Calculated properties

At the DFT-HSE06 level, the Sn₂Te₅(100) surface (No. 12) (5.8 Å film) shows an ionization energy of 4.98 eV.

At the DFT-PBEsol level, the RbNaSe(100) surface (No. 129) (4.8 Å film) shows an ionization energy of 2.69 eV.

At the r2SCAN+rVV10 level, V_Te⁰ (site 2 of 9) in a sheet of Bi₃InSb₂Te₉ (30-atom cell) (remark: doubtful) shows an ionization energy of 4.71 eV.

At the DFT-HSE06 level, the (100) surface of In3NSb2 (I-4m2) (6.3 Å film) shows an ionization energy of 4.64 eV.

According to WC, a (112̄0)-oriented film of BaAlSnH (about 11 Å thick (on the ordered crystal's own axes)) has an ionization energy of 3.63 eV.

At the DFT-HSE06 level, the Fr₂AgAuCl₆(100) surface (No. 139) (3.6 Å film) shows an ionization energy of 7.04 eV.

According to MS-B86bl, V_O⁰ in a sheet of H₃OBr (35-atom cell) (remark: doubtful) has an ionization energy of 7.34 eV.

According to DFT-HSE06, the half-Heusler HfPtPb(110) surface (No. 216) (4.5 Å film) has an ionization energy of 4.04 eV.

At the LAK level, the (100) surface of Na2PdH4 (I4/mmm) (13.1 Å film) shows an ionization energy of 5.84 eV.

At the DFT-HSE06 level, the InGa₂B₂Sb₅(112̄0) surface (No. 160) (8.2 Å film) shows an ionization energy of 4.86 eV.

According to r2SCAN+D4, the Cs₂TeO₂F₄(010) surface (No. 12) (12.5 Å film) has an ionization energy of 6.29 eV.

At the DFT-r2SCAN level, the CaLaCuTe₃(110) surface (No. 11) (7.7 Å film) shows an ionization energy of 4.49 eV.